1,3-dimethylimidazol-2-ylidene adsorbed on dried amorphous SiO2, with strained, exposed Si and 1.4 free OH per nm² (molecular adsorption, coverage 0.69 nm⁻²) was studied in RPBE-D3//r2SCAN+rVV10 (remark: the same calculation in r2SCAN+rVV10 missed its lab check; one small patch, and a learned potential made the glass; the surface is metastable, as it has a lower form), where its adsorption energy (negative if bound) equals -2.73 eV.

EtOH adsorbed on amorphous Al2O3 with 7.2 OH per nm² (molecular adsorption, coverage 0.90 nm⁻²) was studied in rev-vdW-DF2//r2SCAN+rVV10 (remark: not checked against measurements; one small patch, and a learned potential made the glass; the surface is metastable, as it has a lower form), where its adsorption energy (negative if bound) equals -1.03 eV.

Within CCSD(T)-corrected RPA+rSE//r2SCAN+rVV10, AlCl3 adsorbed on F-terminated Si(111), with one F on each top Si atom (molecular adsorption, coverage 0.87 nm⁻²) (remark: not checked against measurements; an idealized termination; counts from the monomer, though the vapour can be largely dimers) is found to have an adsorption energy (negative if bound) of -0.56 eV.

Within HSE06-D3//r2SCAN+rVV10, the CO2 + chlorinated monoclinic HfO2(-111) system with 2.3 terminal and 6.9 bridging Cl per nm² (molecular adsorption, coverage 0.76 nm⁻²) (remark: not checked against measurements) is found to have an adsorption energy (negative if bound) of -0.24 eV.